Calculated properties

When alpha-Ga$_{2}$O$_{3}$ (0001) (space group R$\bar{3}$c, rhombohedral) (4.5-Å-thick slab) is calculated with r²SCAN, the E$_{surf}$ is 1.34 J/m².
When Bi$_{2}$InO$_{4}$F (010) (space group C2/m, monoclinic) (6.8-Å-thick slab) is calculated with HSE06, the E$_{surf}$ is 0.63 J/m².
When the (001) surface of CaNiGa2 (space group Cmcm) (10.3 Å film) is calculated with GGA-PBEsol, the E$_{surf}$ is 1.32 J/m².
When the (110) surface of Ti4WCo3 (space group P4/mmm) (8.5 Å film) is calculated with HSE06 (remark: doubtful: it includes the strain energy of another functional's geometry), the E$_{surf}$ is 2.19 J/m².
When NaHgF$_{3}$ (11$\bar{2}$0) (space group R3c, rhombohedral) (8.8-Å-thick slab) is calculated with r²SCAN, the E$_{surf}$ is 0.35 J/m².
We ran GGA-PBEsol on CaAgGe$_{2}$ (010) (space group P2$_{1}$/m, monoclinic) (8.5-Å-thick slab) and found that its E$_{surf}$ is 0.85 J/m².
When CeCoSb$_{2}$ (100) (space group P4/nmm, tetragonal) (6.5-Å-thick slab) is calculated with PET-OMat-S (machine-learned potential), the E$_{surf}$ is 0.82 J/m².
When ZrRhAu (110) (space group I4mm, tetragonal) (12.1-Å-thick slab) is calculated with r²SCAN, the E$_{surf}$ is 1.45 J/m².
We ran GAM on the (010) surface of Au3GaSn (space group P21/m) (8.4 Å film) (remark: doubtful: it includes the strain energy of another functional's geometry) and found that its E$_{surf}$ is 0.43 J/m².
When the (010) surface of Cd2HgSe2Te (space group Cm) (11.0 Å film) is calculated with r²SCAN, the E$_{surf}$ is 0.26 J/m².
When the (110) surface of Ti3Fe2Pd (space group P4/mmm) (6.1 Å film) is calculated with r²SCAN, the E$_{surf}$ is 2.35 J/m².
When Ga$_{2}$NP (010) (space group Cm, monoclinic) (3.5-Å-thick slab) is calculated with GGA-PBEsol, the E$_{surf}$ is 0.49 J/m².